Computed values

[r2SCAN+rVV10] 3-atom In cluster on θ-TaN(0001) with a full layer of NH in the sites of the next N, minimum-energy configuration found, non-reacted with the surface (remark: this method missed its lab check; the program warned about an electronic state; the slab's magnetism may be an artefact; an idealized termination): cluster binding energy per atom vs. separated adatoms on the surface (positive = bound) = -0.21 eV, detachment energy of one atom to an isolated adatom = -0.32 eV, cohesive energy per atom of the adsorbed cluster, including its bonding to the surface, vs. free atoms (positive = bound) = 1.93 eV
[DFT (PBEsol)] Ta 2-atom cluster supported on TiN(111) with a complete NH layer occupying the next layer of N sites, energetically lowest form found, including reactive binding to the surface (remark: the same calculation in r2SCAN+rVV10 missed its lab check; it reacts with the surface, and a lower structure may well be missing; an idealized termination): cluster binding energy per atom vs. separated adatoms on the surface (positive = bound) = 0.27 eV, energy per atom relative to the bulk metal = -0.15 eV
[r2SCAN+rVV10] a 6-atom Nb cluster on Al(111), lowest form found, unreacted with the surface (remark: this method missed its lab check; a larger cell may hold a lower, longer shape; rests on an intact structure that is metastable against reacting with the surface): cluster binding energy per atom vs. separated adatoms on the surface (positive = bound) = 1.59 eV, detachment energy of one atom to an isolated adatom = 1.86 eV, energy per atom relative to the bulk metal = 1.52 eV, cohesive energy per atom of the adsorbed cluster, including its bonding to the surface, vs. free atoms (positive = bound) = 5.24 eV, energy required to break up into separate 4- and 2-atom clusters on the surface = 1.63 eV, energy required to break up into separate 3- and 3-atom clusters on the surface = 1.09 eV
[rev-vdW-DF2] cluster of 5 manganese atoms on a silanized, (101)-oriented α-cristobalite SiO2 substrate with 2.4 trimethylsilyloxy and 2.4 OH groups per square nanometre, minimum-energy configuration found, non-reacted with the surface (remark: the same calculation in r2SCAN+rVV10 missed its lab check; an atom lies within the surface; may include a change of the surface itself; includes the cost of raising sunken adatoms to the surface; rests on an intact structure that is metastable against reacting with the surface): cluster binding energy per atom vs. separated adatoms on the surface (positive = bound) = 1.15 eV, detachment energy of one atom to an isolated adatom = 2.08 eV
[RPBE] Zn_2 cluster on the clean ZrN(100) surface, minimum-energy configuration found, non-reacted with the surface (remark: the same calculation in r2SCAN+rVV10 missed its lab check): cluster binding energy per atom vs. separated adatoms on the surface (positive = bound) = 0.09 eV, detachment energy of one atom to an isolated adatom = 0.18 eV, energy per atom relative to the bulk metal = 0.52 eV, cohesive energy per atom of the adsorbed cluster, including its bonding to the surface, vs. free atoms (positive = bound) = 0.22 eV
[r2SCAN+rVV10] Pd_4 cluster on the clean NiAl(110) surface, minimum-energy configuration found, non-reacted with the surface (remark: this method missed its lab check; a larger cell may hold a lower, longer shape): cluster binding energy per atom vs. separated adatoms on the surface (positive = bound) = 0.14 eV, detachment energy of one atom to an isolated adatom = 0.31 eV, cohesive energy per atom of the adsorbed cluster, including its bonding to the surface, vs. free atoms (positive = bound) = 4.36 eV, energy required to break up into separate 2- and 2-atom clusters on the surface = 0.38 eV
[r2SCAN+rVV10] supported Sb_4 cluster on W(110) with a half-monolayer (2×1) adlayer of O in 3-fold hollows, minimum-energy configuration found, non-reacted with the surface (remark: this method missed its lab check; a larger cell may hold a lower, longer shape; the flat form isn't level): cluster binding energy per atom vs. separated adatoms on the surface (positive = bound) = -0.35 eV, detachment energy of one atom to an isolated adatom = -1.23 eV, cohesive energy per atom of the adsorbed cluster, including its bonding to the surface, vs. free atoms (positive = bound) = 3.09 eV, energy required to break up into separate 2- and 2-atom clusters on the surface = -1.17 eV
[rev-vdW-DF2] a 3-atom Fe cluster on monolayer MoTe2, lowest form found, unreacted with the surface (remark: the same calculation in r2SCAN+rVV10 missed its lab check; an atom lies within the surface; includes the cost of raising sunken adatoms to the surface; rests on an intact structure that is metastable against reacting with the surface): cluster binding energy per atom vs. separated adatoms on the surface (positive = bound) = -0.76 eV, detachment energy of one atom to an isolated adatom = -0.26 eV
[rev-vdW-DF2] Ru_3 cluster on the clean InP(110) surface, energetically lowest form found, including reactive binding to the surface (remark: the same calculation in r2SCAN+rVV10 missed its lab check; an atom lies within the surface; it reacts with the surface, and a lower structure may well be missing): cluster binding energy per atom vs. separated adatoms on the surface (positive = bound) = 0.69 eV, energy per atom relative to the bulk metal = 0.67 eV
[DFT (PBEsol)] Ir_6 cluster on fluorinated α-Al2O3(0001) (15.3 bridging F/nm²), minimum-energy configuration found, non-reacted with the surface (remark: the same calculation in r2SCAN+rVV10 missed its lab check): cluster binding energy per atom vs. separated adatoms on the surface (positive = bound) = 4.70 eV, detachment energy of one atom to an isolated adatom = 6.41 eV, energy per atom relative to the bulk metal = 3.62 eV, cohesive energy per atom of the adsorbed cluster, including its bonding to the surface, vs. free atoms (positive = bound) = 4.75 eV, energy required to break up into separate 4- and 2-atom clusters on the surface = 6.43 eV, energy required to break up into separate 3- and 3-atom clusters on the surface = 7.92 eV
[rev-vdW-DF2] cluster of 6 Nb atoms on adsorbate-free Si(100) in the p(2×2) buckled-dimer reconstruction, minimum-energy configuration found, non-reacted with the surface (remark: the same calculation in r2SCAN+rVV10 missed its lab check; an atom lies within the surface; the intact adatom is only metastable; rests on an intact structure that is metastable against reacting with the surface; the flat form isn't level): cluster binding energy per atom vs. separated adatoms on the surface (positive = bound) = 0.52 eV
[rev-vdW-DF2] Re_4 cluster on the clean MgO(100) surface, minimum-energy configuration found, non-reacted with the surface (remark: the same calculation in r2SCAN+rVV10 missed its lab check): cluster binding energy per atom vs. separated adatoms on the surface (positive = bound) = 3.31 eV, detachment energy of one atom to an isolated adatom = 5.16 eV, energy per atom relative to the bulk metal = 3.82 eV, cohesive energy per atom of the adsorbed cluster, including its bonding to the surface, vs. free atoms (positive = bound) = 4.26 eV, energy required to break up into separate 2- and 2-atom clusters on the surface = 5.12 eV
[DFT (PBEsol)] supported 4-atom In cluster on hydroxylated m-HfO2(-111) bearing 2.3 terminal and 2.3 bridging OH groups per square nanometre, minimum-energy configuration found, non-reacted with the surface (remark: the same calculation in r2SCAN+rVV10 missed its lab check): cluster binding energy per atom vs. separated adatoms on the surface (positive = bound) = 0.41 eV, detachment energy of one atom to an isolated adatom = 0.70 eV, cohesive energy per atom of the adsorbed cluster, including its bonding to the surface, vs. free atoms (positive = bound) = 1.82 eV, energy required to break up into separate 2- and 2-atom clusters on the surface = 0.66 eV
[DFT (PBEsol)] a 5-atom Pd cluster on bare RuO2(110), lowest form found, unreacted with the surface (remark: the same calculation in r2SCAN+rVV10 missed its lab check; the slab's magnetism may be an artefact): cluster binding energy per atom vs. separated adatoms on the surface (positive = bound) = 0.95 eV, detachment energy of one atom to an isolated adatom = 1.45 eV, energy per atom relative to the bulk metal = 0.99 eV, cohesive energy per atom of the adsorbed cluster, including its bonding to the surface, vs. free atoms (positive = bound) = 3.45 eV, energy required to break up into separate 3- and 2-atom clusters on the surface = 2.28 eV
[DFT (PBEsol)] Ru_3 cluster on the clean GaAs(110) surface, energetically lowest form found, including reactive binding to the surface (remark: the same calculation in r2SCAN+rVV10 missed its lab check; an atom lies within the surface; it reacts with the surface, and a lower structure may well be missing): cluster binding energy per atom vs. separated adatoms on the surface (positive = bound) = 0.87 eV
[RPBE] a 3-atom Sn cluster on bare RuAl(110), lowest form found, unreacted with the surface (remark: the same calculation in r2SCAN+rVV10 missed its lab check): cluster binding energy per atom vs. separated adatoms on the surface (positive = bound) = -0.08 eV, detachment energy of one atom to an isolated adatom = -0.13 eV, cohesive energy per atom of the adsorbed cluster, including its bonding to the surface, vs. free atoms (positive = bound) = 3.73 eV